We ran r2SCAN+rVV10 on Ba substituting for Cs (18-fold site) in Cs6Fe2O5 (space group Cm) (1 in 12) (remark: doubtful: the moment doesn't fit the electron count, so bands are partly filled on this k-mesh) and found that its computed widest band gap in the vicinity of the Fermi level is 1.722 eV and its computed energy of the lowest unoccupied state relative to the highest occupied state is 0.000 eV.
We ran DFT-r2SCAN on Zr incorporated on the Hf sublattice (Zr_{Hf}) in Hf4InSn (space group P4/mcc, tetragonal) (1/16 substitution) and found that its length of lattice vector a is 6.931 Å, its c lattice constant is 5.554 Å, its average of the 5 shortest interatomic distances from the doping site is 2.968 Å and its relative variation of the volume per atom is 0.250 %.
We ran DFT-HSE06 on a neutral Ge interstitial in Co3NiGe8 (space group C2) (36-atom cell) and found that its N(E) within ~0.4 eV of E_F is 0.220 states/eV per atom.
When Sn substituting for Al (site 3 of 4) in Ca3YAl8 (space group P3m1) (1 in 24) is calculated with DFT-r2SCAN, the N(E) within ~0.4 eV of E_F is 0.488 states/eV per atom.
We ran optB88-vdW on In incorporated on the Al sublattice (In_{Al}) in Sr2Pd4Zn3Al (space group P-4m2, tetragonal) (1/4 substitution) and found that its N(E) within ~0.4 eV of E_F is 0.417 states/eV per atom.
We ran DFT (LDA) on the (11-20) surface of Ta4C2N (space group R-3m) (6.2 Å film) and found that its E_vac − E_F is 3.74 eV.
When a neutral Ta vacancy in K3ScTa2O9 (space group P-3m1) (30-atom cell, from the pure elements) is calculated with optB88-vdW (remark: doubtful: it includes the strain energy of another functional's geometry), the energy of formation is 18.47 eV.
We ran DFT-r2SCAN on a neutral Pd vacancy (V_{Pd}) (next to 1 Co and 11 Pd) in CoPd8 (space group I4/mmm, tetragonal) (in the palladium-rich limit, using a cell of 27 atoms) and found that its energy of formation is 1.52 eV.
We ran DFT (LDA) on Zr3RuZn2 (space group P-3m1) (remark: doubtful: it includes the strain energy of another functional's geometry) and found that its formation energy from the elements is -0.34 eV atom⁻¹.
When CaSc2MoO6 (space group R3, rhombohedral) is calculated with DFT-HSE06, the largest on-site spin moment is 1.643 μB.
When Nb incorporated on the W sublattice (Nb_{W}) in WRu2 (space group C2/c, monoclinic) (1/16 substitution) is calculated with HISS, the N(E) within ~0.4 eV of E_F is 0.485 states/eV per atom.
When a neutral Sb vacancy (V_{Sb}) (site 3 of 3) in InGa5As3Sb3 (space group Pmm2, orthorhombic) (vs. pure elements, 24 atoms/cell) is calculated with DFT-r2SCAN, the energy of formation is 2.90 eV.
When a La2Ti2O7(110) slab (space group C2/m, monoclinic) (17.3-Å-thick slab) is calculated with vdW-DF2 (remark: doubtful: it includes the strain energy of another functional's geometry), the surface energy σ is 0.81 J/m^2.
We ran DFT-HSE06 on S incorporated on the Cl sublattice (S_{Cl}) in LiH2OCl (space group Pmma, orthorhombic) (1/8 substitution) and found that its length of lattice vector a is 5.852 Å, its cell parameter along the b axis is 3.905 Å, its c lattice constant is 5.020 Å, its average of the 2 shortest interatomic distances from the doping site is 2.167 Å and its relative variation of the volume per atom is 0.707 %.
We ran HSE06+D3(BJ) on a 2D slab of Zr2NbSe6 (space group C2/m, monoclinic) (2 layers thick) (remark: doubtful) and found that its E_vac − E_F is 5.20 eV.
When Mo substituting for Mn in TaMnCo2 (space group Fm-3m) (1 in 8) is calculated with DFT-r2SCAN, the length of lattice vector a is 5.968 Å, the average of the 8 shortest interatomic distances from the doping site is 2.594 Å and the relative variation of the volume per atom is 0.966 %.
We ran DFT (LDA) on a SrAl2(11-20) slab (space group P6/mmm, hexagonal) (13.9-Å-thick slab) and found that its computed VBM–CBM gap is 0.00 eV.
When La8PtAu2 (space group C2/m, monoclinic) is calculated with PET-MAD-S 1.6 (machine-learned potential), the G_VRH is 6.62 GPa, the modulus of elasticity (Hill average) is 18.64 GPa, the Poisson's ratio ν_H in the Hill approximation is 0.408, the isotropic aggregate V_P is 2.240 km/s, the polycrystalline transverse sound velocity is 0.884 km/s and the Debye temperature from elastic constants is 95.68 K.
We ran DFT-r2SCAN on neutral Ti on the Al site (Ti_{Al}) in TiNb5Al2C4 (space group P-3m1, trigonal) (cell size N_atoms = 48) and found that its N(E) within ~0.4 eV of E_F is 0.330 states/eV per atom.
We ran r2SCAN+rVV10 on a TaRhNiZn(100) slab (space group I-4m2, tetragonal) (5.8-Å-thick slab) and found that its N(E) within ~0.2 eV of E_F is 0.692 states/eV per atom.
We ran PBEsol+SOC on neutral Ta on the Ti site (Ta_{Ti}) in TiTaMoRu (space group F-43m, cubic) (cell size N_atoms = 32) and found that its N(E) within ~0.4 eV of E_F is 0.621 states/eV per atom.
When Bi incorporated on the Se sublattice (Bi_{Se}) (site 1 of 4) in Ti2Sn3S6Se4 (space group P3m1, trigonal) (1/12 substitution) is calculated with DFT (LDA) (remark: doubtful: it includes the strain energy of another functional's geometry), the substitutional energy is 1.12 eV.
We ran DFT-PBEsol on Ca2Ti3PbO10 (space group P-1, triclinic) and found that its CBM effective mass is 1.03 m_e.
We ran DFT-PBEsol on Mn2CoCu3Ni2 (space group Fmmm) and found that its net magnetization is 1.07 μB/atom.
We ran DFT-HSE06 on a slab model of the (100) surface of Fe3Ir (~8 Å slab cut parallel to {0001} of the hexagonal parent structure, with Mn occupying the outermost Fe sites) (remark: doubtful) and found that its E_vac − E_F is 4.63 eV.
When PbBiO2F (space group P21/m, monoclinic) is calculated with DFT-r2SCAN, the formation energy from the elements is -1.66 eV atom⁻¹.
We ran DFT-PBEsol on a (001) film of LaSn (about 13 Å thick) and found that its E_vac − E_F is 3.21 eV.
We ran DFT-r2SCAN on MgMn2Cl6 (space group C2/m, monoclinic) (remark: not the ground state) and found that its net magnetization is 1.11 μB/atom.
We ran r2SCAN+SOC on a TiPd4(001) slab (space group I4/m, tetragonal) (7.7-Å-thick slab) and found that its E_vac − E_F is 4.66 eV.
We ran PET-OMat-S (machine-learned potential) on the (110) surface of Ba2MgAu (space group P4/mmm) (11.4 Å film) and found that its surface energy σ is 0.30 J/m^2.
We ran DFT-HSE06 on a KMoPO5Cl(100) slab (space group P4/nmm, tetragonal) (12.9-Å-thick slab) and found that its average nearest-neighbor distance ⟨d_NN⟩ is 1.801 Å, its vertical distance between the film's topmost and bottommost nuclei is 12.01 Å and its minimum distance between any two atoms is 1.477 Å.
When Mg3Se2S (space group Pm, monoclinic) is calculated with DFT-HSE06, the directionally averaged hole effective mass (harmonic mean) is 0.652 m_e and the MgSe–MgS mixing energy (R3m endmembers as reference) is 6.093 meV per atom.